orthorhombic Ba3 Mo1 N3 in Cmcm | PBEsol | DOS within ~0.4 eV of E_F: 0.384 states/eV per atom